Task: estimate the r2SCAN+rVV10 with HSE06 band edges result for N on Te's site in Cu2InAlTe4 (I-4) (in the growth that favours it most).
Answer: ΔHf (EF = E_VBM + Eg/2) 3.11 eV

Q: What does r²SCAN give for the (201) surface of Hf4C3O (Cmmm) (ending in Hf4C3O over Hf4C3O)?
A: The surface energy per unit area is 1.76 J/m².

Q: What does HSE06 give for the (11-2) face of triclinic ruthenium tetraphosphide (terminated by P over P, 2 P, P, P and 3 Ru, from the bulk band edges)?
A: The electron affinity χ is 4.19 eV.

Q: What does HSE06 give for an O dopant on a C site complexed with O in an interstitial position in 4H-silicon carbide (P6_3mc)?
A: The metastable ε(2+/+) − Ev is 1.94 eV and the metastable Ec − ε(2+/+) is 1.20 eV.